## [MoO₂(C₂O₄)₂]²⁻ in aqueous solution, distorted octahedral, singlet, ligand bound by 4 carboxyl O; ligand, in any protonation state: oxalate
ωB97M-V/SMD//B3LYP-D4 with no outer waters results
smallest Wiberg index between molybdenum and a coordinated carboxyl oxygen: 0.29
WBI_max for Mo–O(carboxyl): 0.52
WBI_min(Mo–O_oxo): 1.76
maximum Mo–O(oxo) Wiberg bond index (WBI): 1.77